tetragonal CuBO2 (space group I-42d)
functional: r2SCAN
largest Pockels coefficient: 4.36 pm/V
largest n3r: 38.9 pm/V
largest n3r over the permittivity along the field: 3.48 pm/V

monoclinic Cu2MgSiSe3S (space group Cm)
functional: r2SCAN
largest Pockels coefficient: 1.35 pm/V
largest n3r: 25.0 pm/V
largest n3r over the permittivity along the field: 2.75 pm/V

CaTa4O11 (space group P6322)
functional: r2SCAN
largest Pockels coefficient: 0.66 pm/V
largest n3r: 6.86 pm/V
largest n3r over the permittivity along the field: 0.22 pm/V

monoclinic MgZnTe2 (magnesium zinc telluride) (space group Cm)
functional: r2SCAN and r2SCAN+rVV10
largest Pockels coefficient: 2.79 pm/V
largest n3r: 44.3 pm/V
largest n3r over the permittivity along the field: 4.94 pm/V